DFT results

DFT-PBEsol predicts that Va_Mg^{0} in tetragonal MgRh2In (P4/mmm, no. 123) (32-atom cell) has an electronic DOS in a window of about ±0.4 eV centered on the Fermi energy of 0.504 states/eV per atom.
DFT-PBEsol predicts that Ge_Al in hexagonal Hf6PtAl2 (P-62m, no. 189) (1 in 6) has an electronic DOS in a window of about ±0.4 eV centered on the Fermi energy of 0.814 states/eV per atom.
DFT (LDA) predicts that Cu_Mg^{0} in hexagonal SrMgCu2 (P6_3/mmc, no. 194) (32-atom cell) has an electronic DOS in a window of about ±0.4 eV centered on the Fermi energy of 0.463 states/eV per atom.
MS-B86bl predicts that Va_Pt^{0} (site 1 of 2) in monoclinic HfTiPt2Se8 (P2/m, no. 10) (24-atom cell) has an electronic DOS in a window of about ±0.4 eV centered on the Fermi energy of 0.310 states/eV per atom.
DFT-HSE06 predicts that rhombohedral Y2Pt6Si (R-3m, no. 166) has an electronic DOS in a window of about ±0.4 eV centered on the Fermi energy of 0.256 states/eV per atom.
DFT-HSE06 gives B_As^{0} (site 1 of 2) in trigonal B3N2As (P3m1, no. 156) (48-atom cell) an electronic DOS in a window of about ±0.4 eV centered on the Fermi energy of 0.042 states/eV per atom.
DFT-r2SCAN predicts that In_Sn in tetragonal La4SnSb2 (I-42d, no. 122) (1 in 4) has an electronic DOS in a window of about ±0.4 eV centered on the Fermi energy of 0.850 states/eV per atom.
DFT-HSE06 predicts that V2Pt3 (I4/mmm) has an electronic DOS in a window of about ±0.4 eV centered on the Fermi energy of 0.512 states/eV per atom.
HSEsol gives Va_Pd^{0} (site 3 of 4) in triclinic Pd7Cu4In (P-1, no. 2) (24-atom cell) an electronic DOS in a window of about ±0.4 eV centered on the Fermi energy of 0.270 states/eV per atom.
DFT (LDA) predicts that Va_Ti^{0} (11-fold site) in triclinic Ti5Ni4P4 (P-1, no. 2) (26-atom cell) has an electronic DOS in a window of about ±0.4 eV centered on the Fermi energy of 0.725 states/eV per atom.
MS-B86bl predicts that Va_Si^{0} in trigonal LaAl2Si2 (P-3m1, no. 164) (45-atom cell) has an electronic DOS in a window of about ±0.4 eV centered on the Fermi energy of 0.381 states/eV per atom.
DFT-PBEsol predicts that monoclinic CrFe2Pd8 (C2/m, no. 12) (remark: not the ground state) has an electronic DOS in a window of about ±0.4 eV centered on the Fermi energy of 1.076 states/eV per atom, a spin polarisation of the electronic states near the Fermi level of -0.67 %, a modulus of rigidity (Hill average) of 69.41 GPa, a VRH-averaged elastic modulus E of 185.1 GPa, a largest atomic spin magnetic moment of 3.211 μ_B and a Poisson's ratio from the Hill-averaged bulk and shear moduli of 0.334.